First-principles data

Al vacancy near the interface of SiO₂ on polar Al₀.₂₅Ga₀.₇₅N surfaces, 0.6 Å into the Al0.25Ga0.75N from interface 1, the metal face, (0001), of Al0.25Ga0.75N against SiO2, at a site bonded to 3 N + 1 O / TASK (remark: one site in one model; one charge is only metastable; the defect moves or rebonds away from this site; includes a wider rearrangement of the stack; not converged with the cell's size; the same calculation in HSE06 missed its lab check) / E(+4/+3) − EV, with EV of Al₀.₂₅Ga₀.₇₅N -0.64 eV
Ga vacancy near the Si₃N₄ interface on both polar faces of Al₀.₂₅Ga₀.₇₅N, 3.9-Å depth in Al₀.₂₅Ga₀.₇₅N relative to interface 2, (0001̄) (N-polar) Al₀.₂₅Ga₀.₇₅N face adjoining Si₃N₄, bonded to 4 N atoms / HISS (remark: one site in one model; the same calculation in HSE06 missed its lab check) / E(+1/0) − EV, with EV of Al₀.₂₅Ga₀.₇₅N 1.53 eV
interstitial H near the Al₂O₃/Al₀.₂₅Ga₀.₇₅N(0001) interface, 5.0 Å into the Al0.25Ga0.75N from interface 2, the N face, (000-1), of Al0.25Ga0.75N against Al2O3, bonded to 1 N at charge +1, bonded to 2 Al + 1 Ga at charge -1 / TASK (remark: one site in one model; the same calculation in HSE06 missed its lab check) / E(+1/-1) − EV, with EV of Al₀.₂₅Ga₀.₇₅N 2.69 eV